DFT results

According to rev-vdW-DF2 with HSE06 band edges, the Mo_{Sc} defect in cubic Sc2O3 (space group Ia-3, cubic) (site 8a, first shell 6 × O at 2.12 Å on average, μi = μi(elemental)) (remark: not checked against measurements) has a formation energy ΔEf with the Fermi level at the center of the bandgap of 5.35 eV and a lowest-formation-energy charge state at midgap of 1 e.
According to LAK on r2SCAN geometries, a Ga atom (neighbours O at 1.82, 1.82 and 1.83 Å; nearest metal Zn at 2.75 Å; 2.15 Å from the defect) with the most spin in its sphere at an O vacancy (charge +1; the missing O was bonded to 1 In, 1 Ga and 1 Zn; nearest metals Zn at 1.7 Å, Ga at 2.1 Å, In at 2.5 Å, Ga at 3.2 Å and Ga at 3.5 Å) in InGaZnO4 (amorphous, quench rate = 270 K/ps) (remark: not checked against measurements; a learned potential made the glass; the isotropic part lacks core polarization; this form is never the stable one in HSE06) has a ⁶⁹Ga isotropic hyperfine coupling constant of 1052 MHz, a principal hyperfine parameter Aii(⁶⁹Ga), smallest by absolute value of 987 MHz, a ⁶⁹Ga HFC tensor principal value of intermediate magnitude of 988 MHz and a principal ⁶⁹Ga hyperfine coupling constant of largest magnitude of 1181 MHz.
According to rev-vdW-DF2, one Cr atom on free-standing pristine monolayer 1H-NbS2 (at the transition state for passing through) has an out-of-plane distance from the center plane of the sheet of 0.00 angstrom, a QB(Cr) of 0.87 e, a shortest Cr-S distance of 2.21 angstrom, a shortest Cr-Nb distance of 2.58 angstrom and a sheet distortion energy (E_dist) of 4.00 eV.
At the r2SCAN on PBEsol geometries level, randomly placed W atoms on Si sites in WSi2 (space group I4/mmm, tetragonal) (defect-to-lattice-site ratio 12.2:100, corresponding to 18% of the silicon positions) (remark: a cell changed shape, which a film might not allow) shows an approximate W share of the projected DOS at the Fermi level of 90 % and an approximate Si share of the projected DOS at the Fermi level of 10 %.
At the DFT-PBEsol level, the band of the rock of GeH3 bonded to Si (mixed with the motion of the slab's own bonds; 4 modes per cell) at the reacting site after the step Ge2H6(g) → GeH3* + GeH3* (at the two atoms of one dimer (bare Si and bare Si)) on otherwise H-terminated Si(001)-2×1 (lateral cell size 2.4 nm²) (remark: not checked against measurements; the product may have lower forms; rough, from few k-points) shows an infrared intensity per cell, sum of the two in-plane polarizations of 24 km/mol.
According to B2GP-PLYP-D3(BJ)//ωB97X-D3(BJ), the gas-phase ion-pair formation e⁻ + Ru(allyl)Br(CO)3 → Ru(allyl)(CO)3⁺ + Br⁻ + e⁻ (remark: not checked against measurements) has a thermochemical onset at 0 K of 6.64 eV.
At the DFT-PBEsol level, O-site C in TiN(111)/o-phase Hf0.5Zr0.5O2/TiN(111) (1.4 Å from the outermost atomic plane of the electrode at interface 1, coordinated by 3 Ti and 1 Zr, 6.3×10¹³ cm⁻²) (remark: one site in one model; the defect moves or rebonds away from this site; not checked against measurements) shows a ΔE_form (Fermi level of the electrode, bulk graphite and O2 molecule references) of 3.66 eV.
At the r2SCAN+rVV10 level, one H2O molecule in HfO2 (amorphous) (at rest in the deepest energy well of a single cell, centered 2.1 Å from the closest atom of the undisturbed matrix, with a closest contact of 1.33 Å between H and O) (remark: a learned potential made the glass; for the intact gas, which may also react with the glass) shows a highest harmonic frequency of the guest (host atoms fixed) of 3580 cm⁻¹, a guest harm. vib. freq. (2nd highest, glass fixed) of 2050 cm⁻¹, a 3rd largest harmonic wavenumber of the guest species with the host immobilized of 1570 cm⁻¹, a 4th highest harmonic vibrational wavenumber of the guest in the rigid glass of 1030 cm⁻¹, a 5th highest harmonic vibrational wavenumber of the guest in the rigid glass of 940 cm⁻¹ and a 6th highest harmonic vibrational wavenumber of the guest in the rigid glass of 650 cm⁻¹.
According to DFT-HSE06, O vacancy near the amorphous Al2O3/amorphous InGaZn4O7 interface (site with 2 Al and 2 Zn neighbors in amorphous Al2O3, 0.1 Å away from interface 1, electron chemical potential at the a-InGaZn4O7 VBM, with respect to O2 molecules) (remark: one site in one model; a nearby site is lower; a lower state of another sort isn't counted; not converged with the cell's size; a lower structure may be missing; not checked against measurements) has an E^f (q = +2) of -0.52 eV.
According to transition-state theory on rev-vdW-DF2//r2SCAN+rVV10, TiCl4 adsorbed on a full inhibitor layer of acetic acid (bound by AcOH → C2H3O2* + ½ H2; 7.6 per nm²) on clean (0001) surface of ruthenium (lateral cell area: 1.57 nm²) (remark: not checked against measurements; the adsorbed precursor is ionized, so this holds only at about one per cell; with estimated vibrations) has a kB T² d ln k_des/dT for molecular desorption at 250 °C of 0.51 eV, a log10 of the rate constant for non-dissociative desorption in s⁻¹ at 150 °C of 10.1, a log10 of the rate constant for non-dissociative desorption in s⁻¹ at 250 °C of 11.3 and a log10 of the rate constant for non-dissociative desorption in s⁻¹ at 350 °C of 12.0.
According to r2SCAN+rVV10//rev-vdW-DF2, the dissociation of adsorbed MoI3 into adsorbed MoI2 and I on Mo/Si-terminated tetragonal MoSi2(110) (remark: the same calculation in rev-vdW-DF2 missed its lab check; the saddle has no imaginary mode on a rigid slab) has an activation barrier relative to the adsorbed reactant of 0.56 eV.
According to PBE0-D3(BJ)/SMD//B3LYP-D4, the aqueous cleavage of the Si-N bond of Si(NHSiH3)(OH)2-NHSiH3 (a cluster model of silicon nitride) by HF2⁻ (3 further explicit waters, etchant at 1 mol/L, associative path) (remark: this method missed its lab check; the change with temperature is unreliable; ωB97M-V's Si-N barriers are far below those from measured etch rates) has a log10 of the pseudo-first-order Eyring rate constant per bond in s⁻¹ at 80 °C and 1 mol/L etchant of 2.4.
According to r2SCAN ΔSCF on HSE06 geometries, a C atom (bonded to 4 Si at 1.86 to 1.88 Å; 3.1 Å from the defect's centre; 5.3 Å into the 4H-SiC from the interface) at a C vacancy (charge 0; 3.8 Å into the 4H-SiC from the interface) in a stack of heterostructure of SiO2 on 4H-SiC with (11-20) substrate orientation (remark: atoms' shifts narrowly missed their lab check; one small model of the interface) has a C 1s binding energy shift with respect to the same atom without the defect of -0.18 eV.
At the r2SCAN-D4//ωB97X-D3(BJ) level, the gas-phase dissociation WOCl4(SMe2) → WOCl4 + Me2S (remark: not checked against measurements) shows a BDE(0 K) of 0.68 eV.
At the r2SCAN+rVV10 level, CO on Si0.5Ge0.5(100) with Si–OH and Ge–H on every dimer, arranged on alternate sides of the row (molecular adsorbate, areal density 0.82 nm⁻²) (remark: one random arrangement of the alloy; at best metastable, as a reacted form is lower in r2SCAN+rVV10) shows a minimum nonbonded C(ads)···H(surf) distance of 2.15 angstrom and a largest change in carbon-oxygen bond length on adsorption of -0.002 angstrom.
According to HSE06-D3(BJ)//r2SCAN+rVV10, the reaction O-H* + MoO2Cl2 → O-MoO2Cl* + HCl at a full inhibitor layer of butyltrihydroxysilane (bound by Si(nBu)(OH)3 + OH* → SiC4H11O3* + H2O; 3.6 per nm²) on amorphous Al2O3 with 7.2 OH per 100 Å² of surface (lateral cell area: 1.11 nm²) (remark: not checked against measurements; from a constrained structure, not a true saddle; one patch of a glass that a learned potential made; the slab has a lower form) has a transition-state level, with the zero of energy at the separated reactants of 0.33 eV and a transition-state energy relative to the adsorbed state of 1.09 eV.